DFT results

PBEsol run on TlGaPAs (P3m1), uniaxial strain ∥ [0001]: -1% (remark: doubtful) finished: density of states within about 0.2 eV of the Fermi level = 0.042 states/eV per atom
PBE run on HfCo3P2 (P6/mmm) finished: density of states within about 0.2 eV of the Fermi level = 0.826 states/eV per atom, spin polarisation near the Fermi level = 34.78 %, largest spin moment on one atom = 0.312 μB